We ran r²SCANh on Pb7CuTi15NbO40 [Cm] and found that its computed band gap is 2.59 eV.
When a neutral vacancy on the Cu sublattice in NaLi2Tl3Cu2In2S10 [C2] is calculated with DFT-r2SCAN, the net moment change per monovacancy (ΔM_vac) is 0.00 μB.